nitrogen-on-oxygen substitutional defect in InGaZnO$_4$ (amorphous, low density, 4.75 g/cm³), charge -1, as a nitride ion, with N bonded to Ga at 1.82 Å, In at 2.05 Å, In at 2.11 Å; DFT-r2SCAN (remark: a learned potential made the glass); highest harmonic frequency from a partial Hessian of the defect atoms only: 792 cm^-1; atoms-in-molecules (AIM) charge on that nitrogen atom: -1.53 e
nitrogen substituting for oxygen in amorphous gallium zinc oxide with Ga:Zn = 5:1, charge -1, as a nitride ion, with N bonded to Ga at 1.80 Å, Ga at 1.81 Å, Ga at 1.87 Å; DFT-r2SCAN (remark: a learned potential made the glass); highest harmonic frequency from a partial Hessian of the defect atoms only: 944 cm^-1; atoms-in-molecules (AIM) charge on that nitrogen atom: -1.64 e
O interstitial in amorphous In-Ga-Zn-O (In:Ga:Zn = 10:1:1), charge -2, as an oxide ion, with O bonded to Zn at 2.03 Å, In at 2.17 Å, In at 2.35 Å, In at 2.38 Å; DFT-r2SCAN (remark: a learned potential made the glass); highest harmonic frequency from a partial Hessian of the defect atoms only: 436 cm^-1; atoms-in-molecules (AIM) charge on that oxygen atom: -1.30 e
interstitial F in amorphous In-Ga oxide (In:Ga = 1:1), charge -1, as a fluoride ion, with F bonded to Ga at 1.97 Å, In at 2.24 Å; DFT-r2SCAN (remark: a learned potential made the glass); highest harmonic frequency from a partial Hessian of the defect atoms only: 384 cm^-1; atoms-in-molecules (AIM) charge on that fluorine atom: -0.80 e
interstitial Cl in amorphous In-Ga oxide (In:Ga = 1:5), charge -1, as a chloride ion, with Cl bonded to Ga at 2.51 Å, In at 2.64 Å; DFT-r2SCAN (remark: a learned potential made the glass); highest harmonic frequency from a partial Hessian of the defect atoms only: 271 cm^-1; atoms-in-molecules (AIM) charge on that chlorine atom: -0.70 e
F interstitial in amorphous In-Ga-Zn-O (In:Ga:Zn = 5:1:3), defect charge -1, fluoride anion with one Zn–F bond of 2.00 Å and two In–F bonds of 2.24 and 2.57 Å; DFT-r2SCAN (remark: a learned potential made the glass); highest harmonic frequency from a partial Hessian of the defect atoms only: 358 cm^-1; atoms-in-molecules (AIM) charge on that fluorine atom: -0.80 e
N on O's site in amorphous In-Ga-Zn oxide (In:Ga:Zn = 2:1:3), charge -1, as a nitride ion, with N bonded to Ga at 1.92 Å, Zn at 2.06 Å, In at 2.16 Å, In at 2.16 Å; DFT-r2SCAN (remark: a learned potential made the glass); highest harmonic frequency from a partial Hessian of the defect atoms only: 633 cm^-1; atoms-in-molecules (AIM) charge on that nitrogen atom: -1.57 e
one added water molecule (whole or as two hydroxyls) in amorphous In-Zn oxide (In:Zn = 5:1), charge 0, as two hydroxyls, with O bonded to In at 2.17 Å, In at 2.30 Å, In at 2.34 Å, and O bonded to In at 2.17 Å, In at 2.32 Å, In at 2.58 Å; DFT-r2SCAN (remark: a learned potential made the glass); highest harmonic frequency from a partial Hessian of the defect atoms only: 3641 cm^-1; average Bader charge of those O atoms: -1.29 e
single N-for-O substitution in an amorphous oxide with cation composition In:Ga:Zn = 2:1:2, charge -1, as a nitride ion, with N bonded to Ga at 1.93 Å, Zn at 1.95 Å, In at 2.15 Å, In at 2.17 Å; DFT-r2SCAN (remark: a learned potential made the glass); highest harmonic frequency from a partial Hessian of the defect atoms only: 675 cm^-1; atoms-in-molecules (AIM) charge on that nitrogen atom: -1.58 e
F interstitial in amorphous In-Ga-Zn-O (In:Ga:Zn = 4:1:1), total charge -1, fluoride configuration, F forming a 2.00 Å bond to Zn and a 2.04 Å bond to Ga; DFT-r2SCAN (remark: a learned potential made the glass); highest harmonic frequency from a partial Hessian of the defect atoms only: 384 cm^-1; atoms-in-molecules (AIM) charge on that fluorine atom: -0.82 e
F on O's site in amorphous In-Ga-Zn oxide (In:Ga:Zn = 1:1:2), charge +1, as a fluoride ion, with F bonded to Zn at 2.12 Å, In at 2.21 Å, In at 2.29 Å; DFT-r2SCAN (remark: a learned potential made the glass); highest harmonic frequency from a partial Hessian of the defect atoms only: 321 cm^-1; atoms-in-molecules (AIM) charge on that fluorine atom: -0.80 e
O_i in a-Ga-Zn-O (Ga:Zn = 1:5), charge -2, as an oxide ion, with O bonded to Zn at 1.96 Å, Zn at 1.99 Å, Zn at 2.00 Å, Zn at 2.06 Å; DFT-r2SCAN (remark: a learned potential made the glass); highest harmonic frequency from a partial Hessian of the defect atoms only: 506 cm^-1; atoms-in-molecules (AIM) charge on that oxygen atom: -1.28 e
F_i in a-In-Ga-O (In:Ga = 2:1), total charge -1, fluoride configuration, F forming a 1.98 Å bond to Ga and a 2.30 Å bond to In; DFT-r2SCAN (remark: a learned potential made the glass); highest harmonic frequency from a partial Hessian of the defect atoms only: 405 cm^-1; atoms-in-molecules (AIM) charge on that fluorine atom: -0.81 e
O_i in a-In-Zn-O (In:Zn = 1:1), charge -2, as an oxide ion, with O bonded to Zn at 2.03 Å, In at 2.17 Å, Zn at 2.19 Å, In at 2.22 Å; DFT-r2SCAN (remark: a learned potential made the glass); highest harmonic frequency from a partial Hessian of the defect atoms only: 492 cm^-1; atoms-in-molecules (AIM) charge on that oxygen atom: -1.29 e
chlorine substituting for oxygen in amorphous indium zinc oxide with In:Zn = 2:1, charge -1, as a chloride ion, with two electrons trapped near it, with Cl bonded to In at 2.71 Å, Zn at 2.73 Å, In at 2.80 Å; DFT-r2SCAN (remark: a learned potential made the glass; the ion has left its site, so it's more like an interstitial near a neutral vacancy; in a larger cell the conduction band may take its electrons); highest harmonic frequency from a partial Hessian of the defect atoms only: 209 cm^-1; atoms-in-molecules (AIM) charge on that chlorine atom: -0.71 e
single F-for-O substitution in an amorphous oxide with cation composition In:Ga:Zn = 2:2:1, q = +1, μ$_3$-fluoride, In–F = 2.16, 2.26, 2.40 Å; DFT-r2SCAN (remark: a learned potential made the glass); highest harmonic frequency from a partial Hessian of the defect atoms only: 362 cm^-1; atoms-in-molecules (AIM) charge on that fluorine atom: -0.79 e